First-principles data

SiNF (space group Pmn2₁), valence-band holes / r²SCAN with spin–orbit coupling / Seebeck coefficient at 300 K (doping 1e+18 per cm³): 602 μV/K / Seebeck coefficient at 300 K (doping 1e+19 per cm³): 405 μV/K / Seebeck coefficient at 300 K (doping 1e+20 per cm³): 215 μV/K / Seebeck coefficient at 300 K (doping 1e+21 per cm³): 76 μV/K
SrNb₂O₄ (space group Pbcm), valence-band holes / r²SCAN with spin–orbit coupling / Seebeck coefficient at 300 K (doping 1e+18 per cm³): 440 μV/K / Seebeck coefficient at 300 K (doping 1e+19 per cm³): 247 μV/K / Seebeck coefficient at 300 K (doping 1e+20 per cm³): 92 μV/K / Seebeck coefficient at 300 K (doping 1e+21 per cm³): 25 μV/K
Ba₂MgB₆O₁₂ (space group R3̄), negative charge carriers (e⁻) / r²SCAN with spin–orbit coupling / Seebeck coefficient at 300 K (doping 1e+18 per cm³): -418 μV/K / Seebeck coefficient at 300 K (doping 1e+19 per cm³): -226 μV/K / Seebeck coefficient at 300 K (doping 1e+20 per cm³): -76 μV/K / Seebeck coefficient at 300 K (doping 1e+21 per cm³): -48 μV/K
Ca₄TiN₄ (space group P1̄), negative charge carriers (e⁻) / HSE06 with spin–orbit coupling / Seebeck coefficient at 300 K (doping 1e+18 per cm³): -411 μV/K / Seebeck coefficient at 300 K (doping 1e+19 per cm³): -220 μV/K / Seebeck coefficient at 300 K (doping 1e+20 per cm³): -75 μV/K / Seebeck coefficient at 300 K (doping 1e+21 per cm³): -20 μV/K